Computed values

SiTeZr, two-dimensional (2D) nanosheet, uniaxially strained by +3% along a shortest lattice vector, transverse dimensions unchanged / DFT-PBEsol / 2D uniaxial stress σ (positive in tension): 5.059 N/m